Computed values

With RPBE//rev-vdW-DF2, we obtain for the reaction Ru(tmm)* → Ru* + tmm* on Ru/Si-terminated CsCl-type RuSi(110) (tmm: trimethylenemethane) (remark: this method puts whole depositions too far uphill) a reaction energy E_rxn, non-interacting separate adsorbates of 0.89 eV.

With optB88-vdW//rev-vdW-DF2, we obtain for the surface reaction Al(CH3)2Cl_ads → Al(CH3)2_ads + Cl_ads on IrAl(110), Al/Ir termination (remark: the same calculation in rev-vdW-DF2 missed its lab check) an activation barrier relative to the adsorbed reactant of 0.56 eV and an apparent activation energy relative to the gas-phase reactant of -1.31 eV.

Calculations on a free pair of neutral potassium and tantalum atoms (lowest-energy state found, with respect to the isolated atoms) with scalar-relativistic CCSD(T) (remark: not checked against measurements; lacks spin-orbit coupling, which matters here) yield an energy relative to the separated atoms at R = 1.6 Å of 13.62 eV, an energy relative to the separated atoms at R = 1.8 Å of 6.376 eV, an energy relative to the separated atoms at R = 2.4 Å of 0.668 eV, an energy relative to the separated atoms at R = 2.6 Å of 0.034 eV and an energy relative to the separated atoms at R = 2.8 Å of -0.327 eV.

With r2SCAN+rVV10, we obtain for the reaction PHC(CH3)3* → PH2* + CH2C(CH3)2(g) (β-hydride elimination; the group's β H atom goes to the P atom that bore the alkyl) at the two atoms of one dimer (Ge-PHC(CH3)3 and Ge-H) on otherwise hydrogen-covered silicon (001)-(2×1) surface with a germanium top layer (2.36 nm² supercell) (remark: not checked against measurements) a reaction energy to the separated products of 1.16 eV, a reaction energy, final state = products on the surface before desorption of 0.96 eV and a product desorption energy of 0.21 eV.